Simulation summary

When Sc2PtAl4Sn2 (space group I4/mmm) is calculated with DFT (LDA) (remark: doubtful: it includes the strain energy of another functional's geometry), the heat of formation is -0.65 eV/atom.
We ran PBEsol+DMFT on ordered SrMn₂Si₁.₅Ge₀.₅ (space group Amm2, No. 38) (at a pressure of 2 GPa) and found that its theoretical E_g is 0.00 eV.
When Cu₄AgGa (space group Cmmm, No. 65) is calculated with r²SCAN+rVV10, the average volume per atom is 12.8 Å^3/atom.
When CuAlO₂ (copper aluminum oxide) (space group R3m, No. 160) is calculated with vdW-DF2 (remark: doubtful: it relaxed to a cell whose proportions differ from the given one's by over 8%), the mean density of states in a window of roughly ±0.2 eV centred on E_F is 0.554 states/eV per atom and the mean Fermi speed is 0.908 10⁵ m/s.
We ran DFT (PBEsol) on RbYIn2Cl6 (space group R3) (remark: doubtful) and found that its electron effective mass m* is 2.17 m0.
When YCoIn5 (space group P4/mmm) (+2.4% uniaxial strain along [001]) is calculated with hybrid DFT (HSE06), the theoretical E_g is 0.00 eV.
When La₂Ir₄GaPb₃ (space group P-4m2, No. 115) is calculated with r²SCAN+SOC, the average volume per atom is 22.2 Å^3/atom.
We ran PBEsol+SOC on TiNbCo4Ag2 (space group P-4m2) and found that its mean density of states in a window of roughly ±0.2 eV centred on E_F is 0.631 states/eV per atom, its maximum site-projected spin moment is 0.331 μ_B and its maximum absolute m_orb over all atomic sites is 0.023 μ_B.
We ran DFT (LDA) on NaFeH₃ (space group P6₃/mmc, No. 194) (↑↑ spin arrangement) and found that its net magnetic moment μ is 0.29 Bohr magnetons per atom.
We ran DFT (r2SCAN) on Ta₂IrAl₅ (space group C2/m, No. 12) (uniaxially strained by +3.6% along [010], zero transverse strain) and found that its mean density of states in a window of roughly ±0.2 eV centred on E_F is 0.511 states/eV per atom, its E(ε) − E(0) is 16.78 meV/atom and its uniaxial stress σ (positive in tension) is 9.031 GPa.
When AgCoF4 (space group Cmmm) is calculated with DFT (PBEsol), the average volume per atom is 13.3 Å^3/atom.
We ran RPA@r²SCAN on wurtzite cadmium selenide (space group P6₃mc, No. 186) and found that its total energy with respect to the NiAs structure type is -124.4 meV/atom.